[hybrid DFT (HSE06)] Ti2VSe4 (space group Cm, monoclinic): calculated energy gap = 0.87 eV
[DFT (r2SCAN)] Ca2NiAuN (space group P4/mmm): magnetic moment = 0.00 μ_B/atom
[DFT (r2SCAN)] SrYAu2Ga2 (space group P-3m1, trigonal): 4d orbital population per Y atom (occupied states) = 2.2, centroid of the occupied Y 4d PDOS (EF = 0) = -2.80 eV, 5d orbital population per Au atom (occupied states) = 9.6, centroid of the occupied Au 5d PDOS (EF = 0) = -4.89 eV, 4s orbital population per Ga atom (occupied states) = 1.4, centroid of the occupied Ga 4s PDOS (EF = 0) = -6.28 eV
[DFT (r2SCAN)] Zr2WGe2 (space group P4/mbm): mean atomic volume = 17.8 Å3/atom
[hybrid DFT (HSE06)] C4H16N10O6Se (space group P-1, triclinic): calculated direct band gap = 4.54 eV, bandgap calculated with spin–orbit coupling (SOC) = 4.41 eV
[DFT (r2SCAN)] Co6Ga5Al (space group Cmmm, orthorhombic): formation energy from the elements = -0.25 eV per atom
[r²SCAN+U] Ni5Sb(PO4)6 (space group R3, rhombohedral): largest magnetic moment from the spin density integrated over an atomic sphere = 1.84 Bohr magnetons
[r²SCAN+rVV10] Rb3Nd2AcS6 (space group C2/m): electron effective mass me* along the b direction = 0.53 m_e, mn* at 6° to the bc-plane normal = 0.56 m_e, electron m* at 6° relative to the c axis = 0.70 m_e